Formula & Case & Theory & Remark & Apparent activation energy relative to the separated reactants [eV] \\
\hline
bare TiN(100) surface & reaction [C4H9S]* + MoCl5 → Cl* + [C4H9S]MoCl4 at a full inhibitor layer of butanethiol (bound by BuSH → C4H9S* + ½ H2; 5.6 per nm²), less one molecule per cell,, 1.78 nm² cell & optB88-vdW//r2SCAN+rVV10 & not checked against measurements; from a constrained structure, not a true saddle; the reference layer relaxed to a lower form; the top may be a constrained point on the way into the layer & -0.39 \\